Computed values

r2SCAN+rVV10 predicts that one He atom in a-Ta2O5 (bottleneck of one cell, ring = 5 Ta + 5 O, d(bottleneck center–nearest atom) = 1.84 Å in the unperturbed host, guest–host d_min = 2.37 Å for He···O) (remark: not checked against measurements; a learned potential made the glass) has a barrier to permeation (highest point of the easiest path through the glass, relative to the free gas) of 0.31 eV, a barrier to diffusion (highest point of the easiest path through the glass, relative to the lowest site) of 0.34 eV and a zero-point correction to the barrier to permeation of 0.05 eV.

PBEsol + Boltzmann transport with a constant mean free path predicts that hexagonal Ir3Y5 (P6_3/mcm) (after r2SCAN structural relaxation) (remark: not checked against measurements; the structure isn't fully relaxed) has a transverse orbital magnetoresistance Δρ/ρ (averaged over three axes, with field times mean free path at 100 T nm) of 3.7 %, a transverse orbital magnetoresistance Δρ/ρ (averaged over three axes, with field times mean free path at 1000 T nm) of 86 %, a longitudinal orbital magnetoresistance Δρ/ρ (averaged over three axes, with field times mean free path at 100 T nm) of 1.7 % and a longitudinal orbital magnetoresistance Δρ/ρ (averaged over three axes, with field times mean free path at 1000 T nm) of 22 %.

DD-PBE0 on HSE06 geometries gives a nitrogen-for-oxygen substitution adjacent to a nitrogen-for-oxygen substitution in alpha-aluminum oxide (R-3c) (charge +2, spin 1, about C1 symmetry, nucleus: N with 1 N at 1.28 Å and 3 Al at 2.01 to 2.12 Å, part of the defect, 1.28 Å from the atom with the most spin) an isotropic ¹⁴N hyperfine coupling a of 10.3 MHz, an axial ¹⁴N hyperfine coupling b (A∥ = a + 2b) of -11.2 MHz, a quadrupole coupling eQVzz/h of ¹⁴N of -1.68 MHz and a net spin on the atom (in its Voronoi cell) of 0.802 electrons.

r2SCAN+rVV10 on rev-vdW-DF2 geometries gives an ordered monolayer of the thiol C12H26S (R-SH → RS* + ½ H2, R = dodecyl) on bare (111)-oriented platinum surface (4.28 molecules/nm², 2 per cell) (remark: this kind of calculation missed its lab check; such changes were mostly too negative) a change in work function on coating of -2.18 eV.

HSE06 at r2SCAN's lattice predicts that a magnesium-for-silicon substitution adjacent to a nitrogen-for-oxygen substitution in alpha-quartz silica (charge -1, C1 symmetry, atom: the defect's N, with 1 Si and 1 Mg as neighbours) has a single-atom (Einstein) wavenumber (stiffest axis, with all other atoms held) of 731 cm-1.

ωB97M-V without VV10//ωB97X-D3(BJ) predicts that gaseous Ni(EtCp)H (name: (ethylcyclopentadienyl)hydridonickel) (remark: not checked against measurements) has a mean static electronic polarizability of 15.6 Å³.

LAK on r2SCAN geometries gives an O atom (bonded to 1 In, 1 Ga and 1 Zn at 1.87 to 2.10 Å) in amorphous InGaZnO4 generated with a cooling rate of 3 K/ps (melt-quench model no. 8, without defects) (remark: such values missed their lab check; a learned potential made the glass) a quadrupole coupling C_Q of ¹⁷O of -4.38 MHz.

r2SCAN with HSE06 band edges gives a phosphorus-for-oxygen substitution in bixbyite dysprosia (remark: such peaks were too low in GaN; this method missed its lab check on levels) an emission peak if radiative (hole capture at charge -1) of 2.40 eV.

RPBE//rev-vdW-DF2 gives Si3H8* → SiH3SiHSiH3* + H* on Si-terminated TiSi(210) (b < c < a) (remark: an adsorbate has partly split; it probably has a faster way to split) an activation barrier from the adsorbed reactant of 0.63 eV.

r2SCAN-D4//ωB97X-D3(BJ) gives the gas-phase dissociation AlH(nPr) → AlH + nPr (remark: not checked against measurements) a bond dissociation energy at 0 K of 1.87 eV.

rev-vdW-DF2 predicts that SiHCl2_ads → SiHCl_ads + Cl_ads on silicon-terminated tetragonal WSi2(112) (remark: the surface itself rearranges) has a Cl-Si distance in the transition state (breaking bond) of 2.36 Å, a magnitude of the transition state's imaginary frequency (rigid slab) of 52 cm-1, a net Bader charge on the adsorbate in the transition state of -0.40 e and a zero-point correction to the forward barrier of -0.03 eV.

LAK on r2SCAN geometries gives an In atom (bonded to 5 O; 3.36 Å from the defect) at an O vacancy (charge +2; the missing O was bonded to 2 In and 2 Zn; nearest metals In at 2.2 Å, Zn at 2.3 Å, Zn at 2.4 Å, In at 2.5 Å and In at 3.4 Å) in amorphous In-Ga-Zn-O (In:Ga:Zn = 4:2:3) (remark: such values missed their lab check, which had only other elements; a learned potential made the glass) a quadrupole coupling C_Q of ¹¹⁵In of 115 MHz.

rev-vdW-DF2 gives the decomposition of chemisorbed or physisorbed CH3CNCH2 to surface-bound CH3CNCH and H on Al/Ir-terminated IrAl(110) (remark: not checked against measurements) a reaction energy (each species adsorbed separately) of -0.43 eV.

transition-state theory on HSE06-D3(BJ)//r2SCAN+rVV10 predicts that the reaction N-H* + HfCl4 → N-HfCl3* + HCl at a full inhibitor layer of 1,2-ethanedithiol (bound by ethanedithiol + NH2* → C2H5S2* + NH3; 3.4 per nm²), less one molecule per cell, on amorphous Si3N4, surface groups: 4.3 NH2/nm² + 4.3 NH/nm² (A = 1.16 nm², P = 10 Pa) (remark: not checked against measurements; a lower path may exist; an unconfirmed saddle; its edge-sharing tetrahedra may be unusually reactive; one patch of a glass that a learned potential made; the reference layer relaxed to a lower form; the slab has a lower form; with estimated vibrations) has a log10 of the rate constant of the reaction from the adsorbed state in s⁻¹ (250 °C) of -4.1.

rev-vdW-DF2 predicts that a bilayer of MoSSe (S-Mo-Se from the bottom) on MoSSe (Se-Mo-S from the bottom) in AbA BaB stacking (site order: bottom to top, uppercase = anion) (remark: not checked against measurements; sensitive to the choice of valence shells) has an interlayer spacing between the facing atomic planes of 3.029 Å.

r2SCAN+rVV10 predicts that SiH4/C54-TiSi2(001), clean surface (intact molecule, surface coverage 0.64 nm^-2) (remark: the thin slab distorts; the surface is metastable, as it has a lower form) has a shortest bond from adsorbate Si to surface Ti of 2.65 Å, a shortest bond from adsorbate H to surface Ti of 1.85 Å and a largest change in Si-H bond length on adsorption of 0.250 Å.